Computed values

1. ordered GaAs₀.₇₅P₀.₂₅ [P-43m], antimony substitutional on phosphorus, 1 in every 4 substituted: BLYP (remark: doubtful: it includes the strain energy of another functional's geometry) substitutional energy 0.61 eV
2. Al₂Ba₃Si₂ (100) [Immm], t_film = 4.3 Å: MACE-MPA-0 (machine-learned potential) E_surf 0.59 J m-2
3. AlScYN₃ (11-20) [P3m1], t_film = 9.5 Å: PBEsol CBM depth below vacuum 2.30 eV
4. ordered MoS₀.₅Se₁.₅ [P3m1], nitrogen substitutional on sulfur, 1 in every 4 substituted: PBE+D3(BJ) substitutional energy 1.90 eV
5. Hf2ZrSe6 [P-3m1], P substituting for Se (site 2 of 3), 16.7% P: PBE+D3(BJ) (remark: doubtful) total spin moment per cell 0.143 μB, highest spin moment of any atom 0.036 μB
6. ferroelectric LN: HSE06@PBE computed lowest direct bandgap 5.500 eV; vs expt.: smallest direct gap = 4.3 eV (single crystal, 298 K, direct transition)
7. RuCuAl2 [Cmmm], neutral Ru-on-Cu antisite (next to 8 Al, 3 Cu and 3 Ru), 32-atom cell, from the pure elements: LAK (remark: doubtful: it includes the strain energy of another functional's geometry) E_form -1.05 eV
8. Pt2Mo-type Ni₂V (010), t_film = 5.3 Å: PBEsol work function 4.15 eV